- Hf2TiNi (space group P4mm): DFT (PBEsol) incompressibility 133 GPa
- Al4S4IClBr2 (space group P1): r²SCAN+D3(BJ) maximum phonon frequency at Γ (simulation cell) 555.5 cm-1, E$_{mix}$ (ref. Al$_{2}$S$_{2}$ClBr and Al$_{2}$S$_{2}$IBr, both Cm) -1.217 meV per atom
- LaGaZn (space group C2/m), same cell size and shape as LaGaAl: r²SCAN+D4+SOC D(E) averaged from about 0.2 eV below to about 0.2 eV above E$_{F}$ 0.602 states/eV per atom
- Rb2CuBr3Cl (space group Amm2): r2SCAN meta-GGA (remark: not the ground state) highest spin moment of any atom 0.499 Bohr magnetons
- KRbLaYTe$_{4}$ (space group P2/m): HSE06 hybrid DFT shortest bond length from La to its first coordination sphere 3.215 angstrom, maximum first-shell La–neighbour separation r$_{max}$ 3.228 angstrom
- Co4In3Ge (space group Pmmm): r2SCAN meta-GGA D(E) averaged from about 0.4 eV below to about 0.4 eV above E$_{F}$ 0.543 states/eV per atom, spin polarization near the Fermi level -24.25 %, maximum phonon frequency at Γ (simulation cell) 255.7 cm-1, highest spin moment of any atom 1.033 Bohr magnetons
- Hg2CdZnTe4 (space group I-4): r2SCAN meta-GGA calculated band gap 0.41 eV
- CaMgSe$_{2}$ (space group R3m): TASK electron effective mass 0.73 m0
- Sc$_{6}$InN$_{7}$ (space group I4/mmm): r2SCAN meta-GGA (remark: without LO-TO splitting) highest optical phonon frequency at Γ 662 cm-1
- CsYIn$_{2}$I$_{4}$Br$_{2}$ (space group P1), uniaxial strain ε = +2% along [001]: r2SCAN meta-GGA (remark: without LO-TO splitting) highest optical phonon frequency at Γ 177 cm-1
- CdCl$_{3}$ (space group C2): DFT (PBEsol) (remark: doubtful) V/N 32.0 Å^3/atom
- YCu$_{2}$Sn (space group I4/mmm), same cell size and shape as YRh$_{2}$Sn: HSE06 hybrid DFT calculated band gap 0.00 eV